Calculated properties

## α-CdP2(100)/trigonal Te(10-10) junction
r²SCAN+rVV10 with HSE06 band edges results
VBO (film relative to the substrate): -0.25 eV
CBO (film relative to the substrate): 1.46 eV
measured: Te on CdP2: Schottky barrier for electrons = 1.2 eV (single crystal, 2e+16 carriers per cm³, n-type, metal deposited in vacuum, cleaved surface)

## cubic NiAl(110) deposited on α-MoB(001)
r²SCAN+rVV10 results
separation work: 3.83 J/m2
minimum distance across the interface d_min: 2.02 Å
contact potential Vc: 0.19 eV

## cubic GaAs(110)/tetragonal AlInP2(112) [zincblende (110)] junction, fit 2
r²SCAN+rVV10 with dielectric-dependent hybrid r²SCAN band edges results
remark: not checked against measurements
VBO (film relative to the substrate): 0.71 eV
CBO (film relative to the substrate): -0.31 eV
measured: the interface of GaAs with In0.5Al0.5P: valence band offset = 0.62 eV (GaAs's edge is the higher), conduction band offset = 0.31 eV (In0.5Al0.5P's edge is the higher)

## Sn in place of Ge or Si at the interface of Si0.75Ge0.25 on Si(110), 0.6×10¹⁴ per cm²
DFT-r2SCAN results
remark: the alloy is an ordered stand-in
interface segregation energy E_seg with respect to bulk Si: -0.02 eV
interface segregation energy with respect to a bulk-like site in Si0.75Ge0.25: -0.02 eV
band offset shift (Si0.75Ge0.25 − Si): 0.00 eV

## amorphous Hf0.9Ti0.1O2/SiGe
r²SCAN with hybrid band edges results
remark: a learned potential made the glass; this method failed its lab check
conduction-edge offset (insulator relative to the semiconductor): 1.867 eV
valence-edge offset (barrier for holes): 3.077 eV

## Lu3Si5 on top of 4H-SiC(0001)
DFT-r2SCAN results
γ_int: 1.31 J/m2

## orthorhombic AgCu2PS4(010)/M'-GdTaO4(11-1) junction
r²SCAN+rVV10 with HSE06 band edges results
remark: 4f levels left out
VBO (film relative to the substrate): 2.57 eV
CBO (film relative to the substrate): -0.54 eV

## fcc Pt(111) deposited on body-centered tetragonal In(110)
r²SCAN+rVV10 results
separation work: 3.16 J/m2
minimum distance across the interface d_min: 2.63 Å
contact potential Vc: 1.72 eV

## P6/mmm HfB2(10-11) on Pnma BaSi2O5(100)
r²SCAN+rVV10 results
minimum distance across the interface d_min: 2.16 Å
interface dipole: 3.25 eV

## rutile RuO2(110) deposited on tetragonal Y2BiO2(103)
r²SCAN+rVV10 results
separation work: 2.24 J/m2
minimum distance across the interface d_min: 2.06 Å
contact potential Vc: 1.77 eV

## La5Si3 on top of In2AsP(110)
r²SCAN with HSE06 band edges results
remark: this method failed its lab check
electron barrier height: 0.04 eV
hole barrier height: 0.71 eV

## Pd(001)/YF3(111) (β-YF3 type) interface
r²SCAN+rVV10 results
vertical distance across the interface: 1.88 Å

## junction between Y0.5Bi0.5ScO3 and Ca0.5Pb0.5HfO3, pseudomorphic on Y0.5Bi0.5ScO3(001)
a dielectric-dependent hybrid + spin-orbit coupling results
remark: this method failed a lab check: barrier for electrons
CBO (second layer relative to the first layer): 0.253 eV

## junction between Al0.625Ga0.375As and GaAs, pseudomorphic on Al0.625Ga0.375As(001)
HSE06 + spin-orbit coupling results
CBO (second layer relative to the first layer): -0.313 eV
VBO (first layer relative to the second layer): -0.373 eV
calculated bandgap of the first layer: 1.969 eV
calculated bandgap of the second layer: 1.283 eV

## NiSi2 on top of CdTe(001)
DFT-r2SCAN results
γ_int: 1.07 J/m2

## ScSb on 6H-SiC(0001)
DFT-r2SCAN results
γ_int: 1.49 J/m2

## NiGe on top of ZnS(001)
DFT-r2SCAN results
γ_int: 1.37 J/m2

## PtSTe/TiNBr van der Waals heterostructure
HSE06 with r²SCAN's spin-orbit shift results
remark: unreliable, as it has next to no gap
calculated bandgap of the bottom layer: 1.597 eV
calculated bandgap of the top layer: 1.230 eV

## monoclinic Nb6C5(11-1) deposited on hexagonal Ta2AlC(0001)
r²SCAN+rVV10 results
separation work: 4.29 J/m2
minimum distance across the interface d_min: 2.14 Å
contact potential Vc: -0.68 eV

## VNi2 on top of CdZnTe2(001)
DFT-r2SCAN results
γ_int: 1.26 J/m2

## NiSi on top of Si(110), with interfacial F
DFT-r2SCAN results
γ_int: 0.24 J/m2

## tetragonal BaCu2O2(100) deposited on α-BiTaO4(010)
r²SCAN+rVV10 results
separation work: 0.97 J/m2
minimum distance across the interface d_min: 1.87 Å
interface dipole: -0.08 eV

## crystalline Hf3TiN4 in contact with amorphous Al2O3, interfacial oxygen 2 nm⁻²
r²SCAN with HSE06 band edges results
remark: a learned potential made the glass; doubtful
hole barrier height: 4.40 eV

## TaV2 on top of c-BN(001)
r²SCAN with HSE06 band edges results
remark: this method failed its lab check
electron barrier height: 3.04 eV
hole barrier height: 2.75 eV